According to r2SCAN+rVV10, the (100) surface of antipolar orthorhombic (Pbca) ZrO2 (long axis a, with water at a chemical potential of -1.5 eV from a free molecule's energy at 0 K, lowest termination found) (remark: not checked against measurements) has a water coverage of 7.5 H2O per nm².
According to r2SCAN+rVV10, the (010) facet of monoclinic Hf₀.₅Zr₀.₅O₂ (space group P21/c) (with water at a chemical potential of -1.5 eV from a free molecule's energy at 0 K, lowest termination found) (remark: not checked against measurements) has a water coverage of 7.5 H2O per nm².